DFT results

crystal  space group  system  functional  calculated bandgap energy [eV]
ZnGaAlS$_{4}$  I-4, No. 82  +2.4% biaxial strain in the (001) plane  DFT (PBEsol)  2.72
HgHF  P4/nmm, No. 129  -  HSE06 hybrid DFT  0.00